A surface Ti atom (bonded to 5 O, and to O of the adsorbate; 1.5 Å below the adsorbate-free surface's top heavy atom) beside the adsorbed product of the step O-Ti(OEt)3* + H2O → O-Ti(OH)(OEt)2* + EtOH (earlier: Ti(OEt)4 monomer binds at O-H and loses OEt as EtOH) on hydroxylated (001) face of anatase-phase TiO$_{2}$ bearing 4.7 terminal OH groups per square nanometer (coverage = 0.78/nm2) was studied in r²SCAN ΔSCF on r²SCAN+rVV10 geometries (remark: its lab check passed, but had no case like this; the real surface's full reconstruction is left out; its calibration, in a metal, may not carry over; the product may have lower forms; less sure for a transition metal in a compound), where its E$_{B}$(Ti 2p3/2) (adsorbate-free surface E$_{vac}$ = 0, calibrated to one experimental line) equals 463.36 eV.